DFT results

Calculations on monoclinic C₂H₇NS [Cc] (at 1.5 gigapascals) with HSEsol yield a calculated smallest direct gap of 4.960 eV.